Within r2SCAN+rVV10, a single V adatom on Si(111), with one F on each top Si atom (remark: may depend on the cell and k-mesh; an idealized termination) is found to have a shortest interatomic distance to F at the top of the lowest hopping barrier of 2.10 Å, a zTS − z_top(clean) for the lowest-barrier hop of 0.15 Å and an abs(ms) of the adatom from Hirshfeld partitioning, saddle point of the lowest-barrier hop of 3.45 μB.